{"compound": "monoclinic HfSnW2", "space_group": "P21/m, no. 11", "method": "PET-OMat-S (machine-learned potential)", "remark": "without LO-TO splitting", "highest Γ-point phonon frequency [cm-1]": 222}
{"compound": "Heusler Co2FeIn", "method": "DFT (LDA)", "bulk modulus B [GPa]": 204}
{"compound": "rhombohedral Ge3Pb2Se5", "space_group": "R-3m, no. 166", "method": "DFT-PBEsol", "calculated E_gap [eV]": 0.00}
{"compound": "NaCa2Fe2N3", "space_group": "Cc", "method": "PET-OMat-S (machine-learned potential)", "atomic volume [Å³/atom]": 14.6}